Simulation summary

Formula, Space group, Method, Narrowing of the bands at the Fermi level by G0W0 from r2SCAN [%], Occupied bandwidth by G0W0 from r2SCAN [eV], Quasiparticle weight Z at the Fermi level by G0W0 from r2SCAN
tetragonal Nb4InO5F, "P4/mmm, No. 123", G₀W₀@r²SCAN, -2, 8.85, 0.64
LiSb2S4, Fd-3m, G₀W₀@r²SCAN, -3, 1.35, 0.64
Ba4Bi3O11, Amm2, G₀W₀@r²SCAN, -18, 0.64, 0.56
rhombohedral SnNaS2, "R-3m, No. 166", G₀W₀@r²SCAN, 2, 1.13, 0.62
tetragonal CaN2, "I4/mmm, No. 139", G₀W₀@r²SCAN, 2, 2.78, 0.59
BaLaScTaO6, F-43m, G₀W₀@r²SCAN, -60, 0.79, 0.44
cubic HfBiBa2O6, "Fm-3m, No. 225", G₀W₀@r²SCAN, -5, 0.98, 0.58
rhombohedral SnInF6, "R-3, No. 148", G₀W₀@r²SCAN, 2, 1.86, 0.52